Sb on Zr's site in amorphous Ni50Zr50, mean over sites by r2SCAN (remark: a learned potential made the glass) → Bader partial charge of antimony -0.69 e, V_B(Sb) 23.8 Å3, Sb magnetic moment 0 Bohr magnetons, minimum interatomic distance to Sb 2.57 Å
HfN (Fm-3m), Sb migration by the interstitial mechanism by r2SCAN → Bader charge on Sb at the saddle point -0.25 e, Sb magnetic moment at the saddle point 0 Bohr magnetons, relaxation volume ΔV_rel at the transition state 39.1 Å3, minimum Sb-N distance at the transition state 2.07 Å, minimum Sb-Hf distance at the transition state 2.39 Å